* TaCo3 intermetallic (P63/mmc, hexagonal): vdW-DF-cx E_f -0.29 eV atom⁻¹